Calculated properties

NaLiSbNbS6 (R3) (uniaxial [0001] strain of +1.5%) was studied in GGA-PBE, where its average Poisson strain equals -0.083 %.
Within GGA-PBEsol, GaInPSb (R3m) (uniaxial [0001] strain of -0.8%) is found to have an average Poisson strain of 0.167 %.